CoMoCr$_2$ (Fm$\bar{3}$m); r2SCAN meta-GGA (remark: doubtful); magnetic moment: 0.8 μB per atom
NiCo$_4$Sc$_5$ (P4/mmm), +2.4% uniaxial strain along [100], other dimensions held; r2SCAN meta-GGA; density of states within about 0.2 eV of the Fermi level: 0.395 states/eV per atom; spin polarisation near the Fermi level: 25.16 %; largest spin moment on one atom: 1.178 μB; energy relative to the unstrained cell: 5.359 meV/atom; uniaxial stress, positive in tension: 4.538 GPa